Computed values

compound  case  method  remark  result
AlCl3 adsorbed on hydroxylated α-Al2O3(1-102), with 4.1 terminal OH and 4.1 bridging OH per nm²  coverage 0.82 per nm², intact  r2SCAN+rVV10  partly dissociated, with a bond stretched by over 18%; a bond of the surface opens  deformation energy of the surface 2.21 eV; deformation energy of the adsorbate 2.64 eV; interaction energy of the deformed adsorbate and surface -8.32 eV; nonlocal dispersion term of the adsorption energy -0.50 eV; zero-point energy change on adsorption 0.05 eV; highest harmonic wavenumber of the adsorbate 673 cm-1
SiH3(NMe2) adsorbed on amorphous Si3N4 with 4.3 NH2 and 4.3 NH per nm²  coverage 0.86 per nm², intact  r2SCAN+rVV10  one small patch, and a learned potential made the glass; the surface is metastable, as it has a lower form  deformation energy of the surface 0.07 eV; deformation energy of the adsorbate 0.11 eV; interaction energy of the deformed adsorbate and surface -0.77 eV; nonlocal dispersion term of the adsorption energy -0.34 eV
W(NtBu)2(NMe2)2 adsorbed on Ru(0001), with a full layer of H in fcc hollows  coverage 0.63 per nm², intact  r2SCAN+rVV10  -  deformation energy of the surface 0.00 eV; deformation energy of the adsorbate 0.02 eV; interaction energy of the deformed adsorbate and surface -1.02 eV; nonlocal dispersion term of the adsorption energy -0.85 eV
HCOOH on fluorinated monoclinic HfO2(001) with F_br at 7.6 nm⁻²  coverage 0.95 per nm², intact  r2SCAN+rVV10  one of several forms of this termination; the surface is metastable, as it has a lower form  deformation energy of the surface 0.36 eV; deformation energy of the adsorbate 0.38 eV; interaction energy of the deformed adsorbate and surface -2.32 eV; nonlocal dispersion term of the adsorption energy -0.22 eV; zero-point energy change on adsorption 0.02 eV; highest harmonic wavenumber of the adsorbate 3080 cm-1
freestanding WSe2 monolayer with adsorbed WF6  coverage 0.66 per nm², intact  r2SCAN+rVV10  the gap nearly closes, so it's sensitive to the cell and method  deformation energy of the surface 0.00 eV; deformation energy of the adsorbate 0.00 eV; interaction energy of the deformed adsorbate and surface -0.30 eV; nonlocal dispersion term of the adsorption energy -0.23 eV
PH3 adsorbed on H-terminated Si(100)-(2×1) with one H per dimer atom  coverage 0.85 per nm², intact  r2SCAN+rVV10  -  deformation energy of the surface 0.01 eV; deformation energy of the adsorbate 0.00 eV; interaction energy of the deformed adsorbate and surface -0.21 eV; nonlocal dispersion term of the adsorption energy -0.15 eV; zero-point energy change on adsorption 0.04 eV; highest harmonic wavenumber of the adsorbate 2406 cm-1
SiH2Cl2/h-BN (freestanding monolayer)  coverage 0.74 per nm², intact  r2SCAN+rVV10  -  deformation energy of the surface 0.00 eV; deformation energy of the adsorbate 0.00 eV; interaction energy of the deformed adsorbate and surface -0.31 eV; nonlocal dispersion term of the adsorption energy -0.20 eV; zero-point energy change on adsorption 0.01 eV; highest harmonic wavenumber of the adsorbate 2277 cm-1
HfI4 on bare NiSi(010), Miller indices referred to the Pnma cell with b as the short axis  coverage 0.89 per nm², intact  r2SCAN+rVV10  partly dissociated, with a bond stretched by over 18%; the thin slab distorts; the surface is metastable, as it has a lower form; at best metastable, as a reacted form is lower in r2SCAN+rVV10  deformation energy of the surface 0.45 eV; deformation energy of the adsorbate 4.69 eV; interaction energy of the deformed adsorbate and surface -8.11 eV; nonlocal dispersion term of the adsorption energy -1.03 eV; zero-point energy change on adsorption 0.01 eV; highest harmonic wavenumber of the adsorbate 164 cm-1